Formula, Space group, Theory, Remark, Mean altermagnetic splitting in HSE06 [eV]
monoclinic cobalt(II) arsenate hydroxide, Cc, a study of an altermagnet's splitting in HSE06 (with r2SCAN+U's k-mesh correction), from a coarse k-mesh, 0.043
orthorhombic thallium manganese trichloride, Pnma, a study of an altermagnet's splitting in HSE06 (with r2SCAN+U+rVV10's k-mesh correction), from a coarse k-mesh, 0.013
monoclinic ordered CoI0.75Br0.75Cl0.5, P2, a study of an altermagnet's splitting in HSE06 (with r2SCAN+U+rVV10's k-mesh correction), from a coarse k-mesh, 0.052
CuMn2Ge2O6(OH)4, P21/c, a study of an altermagnet's splitting in HSE06 (with r2SCAN's k-mesh correction), from a coarse k-mesh, 0.093
monoclinic Cd2MnOsO6, P21/m, a study of an altermagnet's splitting in HSE06 (with r2SCAN's k-mesh correction), from a coarse k-mesh, 0.016
orthorhombic sodium iron trifluoride, Cmcm, DFT-HSE06, from a coarse k-mesh, 0.000
orthorhombic Li2CoOSe, Pmma, a test of r2SCAN's magnetic order (no splitting calculated), -, 0.000
orthorhombic Ba4NiSbO8, Cmmm, a test of r2SCAN+U's magnetic order (no splitting calculated), -, 0.000
orthorhombic copper iron disulfide, Fmm2, a study of an altermagnet's splitting in HSE06 (with r2SCAN's k-mesh correction), from a coarse k-mesh, 0.086
TiCl2, Fd-3m, a study of an altermagnet's splitting in HSE06 (with r2SCAN+U+rVV10's k-mesh correction), -, 0.027
trigonal Co2Ga2Se2S3, P-3m1, a test of r2SCAN's magnetic order (no splitting calculated), -, 0.000
orthorhombic RbMnO2, Pnma, a test of r2SCAN's magnetic order (no splitting calculated), -, 0.000